DFT results

cubic PdAgZn2 [Fm-3m, No. 225] was studied in r2SCAN, where its volume equals 14.7 Å³ per atom.